{"compound": "SnTiH6", "space_group": "Fm-3m", "method": "rSCAN", "net spin moment [μB/atom]": 0.25}
{"compound": "RaSrCaFeO6", "space_group": "#216", "method": "r2SCAN", "net spin moment [μB/atom]": 0.40}
{"compound": "Fe3Co4Sn2", "space_group": "#164", "system": "in the Fe3Co4Ge2 lattice", "method": "EV93", "net spin moment [μB/atom]": 1.43}
{"compound": "CrMn2I6", "space_group": "#12", "system": "-0.5% (001) biaxial strain", "method": "vdW-DF", "net spin moment [μB/atom]": 1.56}
{"compound": "Mo2IrCo5", "space_group": "#38", "system": "shear strain of +2.25% between the [010] and [100] directions", "method": "MS-PBEl", "net spin moment [μB/atom]": 0.44}
{"compound": "Co4PtCu", "space_group": "#174", "method": "LDA", "net spin moment [μB/atom]": 1.16}
{"compound": "FeIr2Ge", "space_group": "#225", "method": "LDA", "net spin moment [μB/atom]": 0.85}
{"compound": "NiRuF6", "space_group": "#149", "system": "-3% strain applied along the [1-100] axis", "method": "PBEsol", "net spin moment [μB/atom]": 0.50}